DFT results

| formula | symmetry | method | net magnetic moment μ [μB/atom] |
|---|---|---|---|
| KMg4SbTe3 | P-3m1 | optB86b-vdW | 0.0 |
| Mg₂PtTi₂O₈ | C2/m, no. 12 | HSE | 0.0 |